With PBEsol, we obtain for Pb2Mg2Se3Te in Cm a low-frequency dielectric constant of 49.1.
Calculations on Cd2HgMgTe4 in Pmm2 with GW (G0W0 from PBEsol) yield a calculated band-gap energy of 1.25 eV.